Q: What does r2SCAN+SOC give for Ta$_3$Ti$_3$N$_4$ (space group P4mm, No. 99)?
A: The density of states within about 0.2 eV of the Fermi energy is 0.462 states/eV per atom.

Task: estimate the OFR2 result for ordered VS$_{1.5}$Se$_{0.5}$ (space group Pm, No. 6).
Answer: density of states within about 0.2 eV of the Fermi energy 0.399 states/eV per atom, electron spin polarization in an energy window around E$_F$ 61.82 % and maximum site-projected spin moment 1.097 Bohr magnetons

Q: What does DFT-LDA give for MgRu2ZnGa2 (space group P-3m1)?
A: The density of states within about 0.2 eV of the Fermi energy is 0.445 states/eV per atom.

Task: estimate the optB88-vdW result for YMgAl (space group Imma) (on the lattice of CaMgAl).
Answer: density of states within about 0.2 eV of the Fermi energy 0.877 states/eV per atom

Q: What does HSE06 hybrid DFT give for Mg$_4$Pt$_3$AuGa$_2$ (space group C2, No. 5)?
A: The density of states within about 0.2 eV of the Fermi energy is 0.271 states/eV per atom.

Task: estimate the HSE06 hybrid DFT result for ordered InP$_{0.5}$Sb$_{0.5}$ (space group R3m, No. 160).
Answer: density of states within about 0.2 eV of the Fermi energy 0.019 states/eV per atom

Q: What does r2SCAN meta-GGA give for Mo3IrAgAl3 (space group P3m1) (remark: doubtful: the average over energy may be far from the value at the Fermi level itself, and can even change the other way)?
A: The density of states within about 0.2 eV of the Fermi energy is 0.471 states/eV per atom.

Task: estimate the HSE06 hybrid DFT result for Ta$_5$Cu (space group Cmmm, No. 65).
Answer: density of states within about 0.2 eV of the Fermi energy 0.496 states/eV per atom